Calculated properties

compound & case & functional & remark & result \\
\hline
polar orthorhombic (Pca21) HfO2 with Y on 6.25% of the cation sites, compensating vacancies on 1.56% of the O sites and uncompensated vacancies on 3.12% of the O sites & stress-free, one quasi-random Hf30Y2O61 cell, single domain, axis 1 the long one and 3 along the polarization as counted from fluorite & LDA & not checked against measurements; an electronic state is unsure & piezoelectric constant e33 -1.57 C/m²; piezoelectric constant e31 -0.97 C/m²; piezoelectric constant e32 -1.20 C/m²; piezoelectric constant e15 -0.10 C/m²; piezoelectric constant e24 0.65 C/m² \\
wz-Al$_{0.67}$Sc$_{0.33}$N with a cation-site B concentration of 2.08% & no applied stress, one SQS realization with cell contents Al$_{31}$Sc$_{16}$BN$_{48}$, uniformly poled (one domain) & r²SCAN & not checked against measurements & piezoelectric constant e33 2.59 C/m²; piezoelectric constant e31 -0.72 C/m²; piezoelectric constant e15 -0.23 C/m²; piezoelectric constant e31,f of a clamped film -2.33 C/m² \\
polar o-phase (Pca21) HfO$_{2}$ containing uncompensated O vacancies at a site concentration of 3.12% & epitaxial (111) film, +2% in-plane biaxial strain, Hf$_{32}$O$_{62}$ supercell, single domain, 1 = long axis, 3 = direction of P with fluorite as reference & r²SCAN & not checked against measurements & piezoelectric constant e33 -1.58 C/m²; piezoelectric constant e31 -2.61 C/m²; piezoelectric constant e32 -1.66 C/m²; piezoelectric constant e15 -0.45 C/m²; piezoelectric constant e24 0.62 C/m² \\
polar orthorhombic (Pca21) Hf0.5Zr0.5O2 with Sr on 3.12% of the cation sites and compensating vacancies on 1.56% of the O sites & (001) film at -1% biaxial strain, one quasi-random Zr16Hf15SrO63 cell, single domain, axis 1 the long one and 3 along the polarization as counted from fluorite & LDA & not checked against measurements & piezoelectric constant e33 -1.38 C/m²; piezoelectric constant e31 -0.74 C/m²; piezoelectric constant e32 -1.66 C/m²; piezoelectric constant e15 -0.05 C/m²; piezoelectric constant e24 0.74 C/m² \\
wz-ZnO:Li,Sc with 16.7% Li and 16.7% Sc as percentages of all cation sites & no applied stress, one SQS realization with cell contents Zn$_{32}$Li$_{8}$Sc$_{8}$O$_{48}$, uniformly poled (one domain) & r2SCAN+rVV10 & not checked against measurements & piezoelectric constant e33 2.29 C/m²; piezoelectric constant e31 -0.60 C/m²; piezoelectric constant e15 -0.42 C/m²; piezoelectric constant e31,f of a clamped film -2.33 C/m² \\
wz-AlN with a cation-site In concentration of 8.33% & (0001) film, -1% biaxial strain, one Al$_{44}$In$_{4}$N$_{48}$ SQS, single-domain & r²SCAN & not checked against measurements & piezoelectric constant e33 1.23 C/m²; piezoelectric constant e31 -0.63 C/m²; piezoelectric constant e15 -0.39 C/m²; piezoelectric constant e31,f of a clamped film -0.96 C/m² \\
wz-GaN with a cation-site Lu concentration of 8.33% & (0001) film, +2% biaxial strain, one Ga$_{44}$Lu$_{4}$N$_{48}$ SQS, single-domain & r²SCAN & not checked against measurements & piezoelectric constant e33 1.32 C/m²; piezoelectric constant e31 -0.29 C/m²; piezoelectric constant e15 -0.16 C/m²; piezoelectric constant e31,f of a clamped film -0.71 C/m² \\
wurtzite Al0.75Sc0.25N with La on 4.17% of the cation sites & stress-free, one quasi-random Al34Sc12La2N48 cell, single domain & PBEsol & not checked against measurements & piezoelectric constant e33 2.19 C/m²; piezoelectric constant e31 -0.71 C/m²; piezoelectric constant e15 -0.38 C/m²; piezoelectric constant e31,f of a clamped film -1.89 C/m² \\
wz-AlN:Ca,Si with 16.7% Ca and 16.7% Si as percentages of all cation sites & (0001) film, 0% biaxial strain, one Al$_{32}$Ca$_{8}$Si$_{8}$N$_{48}$ SQS, single-domain & LDA & not checked against measurements & piezoelectric constant e33 1.33 C/m²; piezoelectric constant e31 -0.63 C/m²; piezoelectric constant e15 -0.41 C/m²; piezoelectric constant e31,f of a clamped film -1.12 C/m² \\
wz-AlN with a cation-site Sc concentration of 8.33% & (0001) film, +3% biaxial strain, one Al$_{44}$Sc$_{4}$N$_{48}$ SQS, single-domain & LDA & not checked against measurements & piezoelectric constant e33 2.75 C/m²; piezoelectric constant e31 -0.58 C/m²; piezoelectric constant e15 -0.15 C/m²; piezoelectric constant e31,f of a clamped film -2.06 C/m² \\
wurtzite GaN with Li on 12.5% of the cation sites and Nb on 12.5% of the cation sites & stress-free, one quasi-random Ga36Li6Nb6N48 cell, single domain & HSE06 & not checked against measurements; functionals disagree widely & piezoelectric constant e33 -0.54 C/m² \\
wz-AlN:Mg,Si with 16.7% Mg and 16.7% Si as percentages of all cation sites & (0001) film, +2% biaxial strain, one Al$_{32}$Mg$_{8}$Si$_{8}$N$_{48}$ SQS, single-domain & r²SCAN & not checked against measurements & piezoelectric constant e33 1.79 C/m²; piezoelectric constant e31 -0.44 C/m²; piezoelectric constant e15 -0.15 C/m²; piezoelectric constant e31,f of a clamped film -1.05 C/m² \\
wz-Al$_{0.67}$Sc$_{0.33}$N with Ti and compensating vacancies on 18.8% and 6.25% of the cation lattice sites, respectively & no applied stress, one SQS realization with cell contents Al$_{20}$Sc$_{16}$Ti$_{9}$N$_{48}$, uniformly poled (one domain) & r2SCAN+rVV10 & not checked against measurements & piezoelectric constant e33 6.35 C/m²; piezoelectric constant e31 -1.14 C/m²; piezoelectric constant e15 -0.03 C/m²; piezoelectric constant e31,f of a clamped film -8.53 C/m² \\
wz-AlN with a cation-site B concentration of 4.17% & (0001) film, -1% biaxial strain, one Al$_{46}$B$_{2}$N$_{48}$ SQS, single-domain & PBEsol & not checked against measurements & piezoelectric constant e33 1.36 C/m²; piezoelectric constant e31 -0.68 C/m²; piezoelectric constant e15 -0.39 C/m²; piezoelectric constant e31,f of a clamped film -1.06 C/m² \\
wurtzite GaN & (0001) film at +3% biaxial strain, single domain & r²SCAN & not checked against measurements & piezoelectric constant e33 1.08 C/m²; piezoelectric constant e31 -0.12 C/m²; piezoelectric constant e15 -0.12 C/m²; piezoelectric constant e31,f of a clamped film -0.38 C/m² \\
wz-AlN with a cation-site In concentration of 16.7% & (0001) film, 0% biaxial strain, one Al$_{40}$In$_{8}$N$_{48}$ SQS, single-domain & LDA & not checked against measurements & piezoelectric constant e33 1.45 C/m²; piezoelectric constant e31 -0.64 C/m²; piezoelectric constant e15 -0.40 C/m²; piezoelectric constant e31,f of a clamped film -1.09 C/m² \\